Relaxed structures from a DFT study of anatase TiO2 with 4 Zn for Ti and 8 Ta for Ti in 12 formula units; lowest arrangement found, stress-free

They can include metastable forms, forms that only their symmetry keeps from distorting, and reference structures, such as a clean host or a free molecule. Many lattices were held, and may come from another functional. Learned potentials proposed many of the starting structures, and made any amorphous part.

A crystal, started in the anatase structure (24 O, 8 Ta and 4 Zn atoms), loosely relaxed in PBEsol with the lattice free:
36
Lattice="7.7194 0.0014 0.0006 1.931 5.7587 5.1188 1.9288 -5.8341 5.211" pbc="T T T"
O 3.83 0.05 2.002
O 7.753 0.002 2.23
Zn 3.853 -1.95 2.513
Ta 7.731 -1.931 2.555
Ta 3.875 1.907 2.611
Ta 7.708 1.899 2.61
O 5.792 1.987 2.569
O 1.934 2.033 2.755
O 1.884 -1.909 3.187
O 5.846 -1.878 3.167
O 3.927 1.794 4.484
O 7.658 1.886 4.491
O 7.724 -1.956 4.784
O 3.861 -1.905 4.85
Zn 1.927 1.876 5.043
Ta 5.784 5.648 5.122
Ta 1.952 -2.003 5.194
Ta 5.766 -1.977 5.167
Zn 9.659 5.686 5.168
Zn 5.796 1.897 5.252
O 5.755 3.856 5.528
O 5.771 -3.892 5.581
O 9.682 -3.847 5.645
O 5.844 -0.116 5.726
O 9.613 -0.044 5.765
O 9.679 3.716 5.79
O 5.803 -1.996 7.24
O 9.632 -1.971 7.271
O 5.809 1.841 7.399
O 9.634 1.869 7.627
Ta 5.772 0.034 7.745
Ta 9.689 -0.009 7.765
O 3.864 -0.127 8.081
O 7.725 -0.131 8.206
O 5.827 -0.086 9.759
O 9.611 -0.132 9.787

A crystal, started in the anatase structure (Ta2ZnO6), loosely relaxed in PBEsol with the lattice free:
{"group": "Cc", "cell": {"a": 10.989, "b": 11.608, "c": 7.732, "beta": 110.75}, "sites": [["O", "4a", 0.0296, 0.1732, 0.6023], ["O", "4a", 0.0445, 0.4988, 0.6066], ["O", "4a", 0.0475, 0.1698, 0.1041], ["O", "4a", 0.1164, 0.3344, 0.393], ["O", "4a", 0.1269, 0.3366, 0.8968], ["O", "4a", 0.1443, 0.0031, 0.4055], ["O", "4a", 0.2786, 0.3254, 0.7306], ["O", "4a", 0.2796, 0.3288, 0.2173], ["O", "4a", 0.3252, 0.0033, 0.7464], ["O", "4a", 0.3679, 0.4952, 0.0174], ["O", "4a", 0.3828, 0.1642, 0.0291], ["O", "4a", 0.3867, 0.1633, 0.5225], ["Ta", "4a", 0.0826, 0.3252, 0.1284], ["Ta", "4a", 0.0845, 0.3348, 0.6211], ["Ta", "4a", 0.327, 0.0032, 0.4973], ["Ta", "4a", 0.3341, 0.3395, 0.0033], ["Zn", "4a", 0.0767, 0.0014, 0.1212], ["Zn", "4a", 0.3423, 0.3359, 0.5043]]}

A crystal, started in the anatase structure (Ta2ZnO6), loosely relaxed in PBEsol with the lattice free:
{"group": "Cc", "cell": {"a": 11.103, "b": 11.581, "c": 7.715, "beta": 110.52}, "sites": [["O", "4a", 0.0175, 0.1533, 0.5951], ["O", "4a", 0.0196, 0.1614, 0.0887], ["O", "4a", 0.0438, 0.4903, 0.1052], ["O", "4a", 0.1339, 0.3203, 0.9065], ["O", "4a", 0.1342, 0.3164, 0.3917], ["O", "4a", 0.1559, 0.0036, 0.4106], ["O", "4a", 0.2849, 0.3285, 0.2255], ["O", "4a", 0.2965, 0.3245, 0.7319], ["O", "4a", 0.3286, 0.0052, 0.7481], ["O", "4a", 0.3317, 0.4992, 0.5], ["O", "4a", 0.3757, 0.1662, 0.0294], ["O", "4a", 0.3841, 0.1682, 0.5178], ["Ta", "4a", 0.0813, 0.3295, 0.1194], ["Ta", "4a", 0.3283, 0.3375, 0.5023], ["Ta", "4a", 0.337, 0.3317, 0.9995], ["Ta", "4a", 0.3378, 0.0025, 0.0032], ["Zn", "4a", 0.0811, 0.3242, 0.6252], ["Zn", "4a", 0.0965, 0.0001, 0.1306]]}

A crystal, started in the anatase structure (Ta2ZnO6), loosely relaxed in PBEsol with the lattice free:
{"group": "Cm", "cell": {"a": 10.98, "b": 11.56, "c": 7.708, "beta": 110.28}, "sites": [["O", "2a", 0.0287, 0.5, 0.5945], ["O", "2a", 0.0525, 0.5, 0.1139], ["O", "2a", 0.1117, 0, 0.9005], ["O", "2a", 0.1257, 0, 0.3853], ["O", "2a", 0.2733, 0.5, 0.4813], ["O", "2a", 0.3109, 0.5, 0.9775], ["O", "2a", 0.3633, 0, 0.7565], ["O", "2a", 0.3829, 0, 0.2783], ["O", "4b", 0.0421, 0.1719, 0.104], ["O", "4b", 0.0514, 0.1596, 0.6115], ["O", "4b", 0.1083, 0.3303, 0.3963], ["O", "4b", 0.1395, 0.3328, 0.8967], ["O", "4b", 0.2776, 0.1654, 0.4641], ["O", "4b", 0.2833, 0.1678, 0.983], ["O", "4b", 0.3873, 0.3366, 0.2687], ["O", "4b", 0.3917, 0.3211, 0.7875], ["Ta", "2a", 0.0848, 0.5, 0.3693], ["Ta", "2a", 0.3356, 0, 0.5021], ["Ta", "4b", 0.0841, 0.1696, 0.3797], ["Ta", "4b", 0.0897, 0.1663, 0.8763], ["Ta", "4b", 0.3327, 0.3335, 0.9984], ["Zn", "2a", 0.0684, 0.5, 0.8685], ["Zn", "2a", 0.3508, 0, 0.0053], ["Zn", "4b", 0.3328, 0.3385, 0.5033]]}

A crystal, started in the anatase structure (Ta2ZnO6), relaxed in PBEsol with the lattice free:
{"group": "P-1", "cell": {"a": 7.696, "b": 7.993, "c": 8.032, "alpha": 92.9, "beta": 104.19, "gamma": 104.18}, "sites": [["O", "2i", 0.0814, 0.2435, 0.585], ["O", "2i", 0.0832, 0.6024, 0.254], ["O", "2i", 0.0844, 0.9279, 0.9242], ["O", "2i", 0.1927, 0.6363, 0.6364], ["O", "2i", 0.2019, 0.0023, 0.3371], ["O", "2i", 0.2087, 0.3183, 0.9908], ["O", "2i", 0.2755, 0.9861, 0.6477], ["O", "2i", 0.2803, 0.3173, 0.3275], ["O", "2i", 0.2826, 0.6475, 0.9743], ["O", "2i", 0.4045, 0.3996, 0.7338], ["O", "2i", 0.4174, 0.08, 0.1033], ["O", "2i", 0.4259, 0.7679, 0.4245], ["Ta", "2i", 0.1906, 0.4594, 0.7991], ["Ta", "2i", 0.1924, 0.7858, 0.4633], ["Ta", "2i", 0.1939, 0.1202, 0.1194], ["Ta", "2i", 0.309, 0.205, 0.5378], ["Zn", "2i", 0.3101, 0.5408, 0.2009], ["Zn", "2i", 0.3209, 0.8833, 0.8916]]}

A crystal, started in the anatase structure (Ta2ZnO6), relaxed in r2SCAN+rVV10 with the lattice free:
{"group": "P-1", "cell": {"a": 7.713, "b": 7.963, "c": 8.006, "alpha": 93.46, "beta": 104.36, "gamma": 104.34}, "sites": [["O", "2i", 0.0808, 0.243, 0.5837], ["O", "2i", 0.081, 0.5997, 0.2533], ["O", "2i", 0.0834, 0.9261, 0.9227], ["O", "2i", 0.194, 0.6393, 0.6384], ["O", "2i", 0.2023, 0.0013, 0.3361], ["O", "2i", 0.2088, 0.3178, 0.9897], ["O", "2i", 0.2769, 0.9891, 0.6488], ["O", "2i", 0.2809, 0.319, 0.329], ["O", "2i", 0.2844, 0.6503, 0.979], ["O", "2i", 0.405, 0.4034, 0.7353], ["O", "2i", 0.4186, 0.0818, 0.1047], ["O", "2i", 0.4249, 0.7662, 0.424], ["Ta", "2i", 0.1922, 0.4624, 0.8013], ["Ta", "2i", 0.1922, 0.786, 0.463], ["Ta", "2i", 0.1949, 0.1202, 0.1188], ["Ta", "2i", 0.3097, 0.2071, 0.5389], ["Zn", "2i", 0.3096, 0.5409, 0.2034], ["Zn", "2i", 0.3202, 0.8841, 0.8891]]}

A crystal, started in the anatase structure (Ta2ZnO6), relaxed in LDA with the lattice free:
{"group": "P-1", "cell": {"a": 7.636, "b": 7.92, "c": 7.967, "alpha": 93.05, "beta": 104.18, "gamma": 104.2}, "sites": [["O", "2i", 0.0824, 0.2444, 0.5891], ["O", "2i", 0.083, 0.5999, 0.2521], ["O", "2i", 0.0845, 0.9303, 0.9217], ["O", "2i", 0.1921, 0.6371, 0.6364], ["O", "2i", 0.2027, 0.0035, 0.3386], ["O", "2i", 0.2092, 0.3225, 0.9952], ["O", "2i", 0.2763, 0.9859, 0.6493], ["O", "2i", 0.2814, 0.3193, 0.3303], ["O", "2i", 0.2838, 0.653, 0.9765], ["O", "2i", 0.4063, 0.4024, 0.7374], ["O", "2i", 0.4174, 0.0799, 0.1036], ["O", "2i", 0.4242, 0.7661, 0.4207], ["Ta", "2i", 0.1915, 0.7856, 0.4615], ["Ta", "2i", 0.1916, 0.4629, 0.8016], ["Ta", "2i", 0.1938, 0.1217, 0.121], ["Ta", "2i", 0.3102, 0.2065, 0.5407], ["Zn", "2i", 0.31, 0.5414, 0.2009], ["Zn", "2i", 0.3214, 0.8864, 0.8904]]}
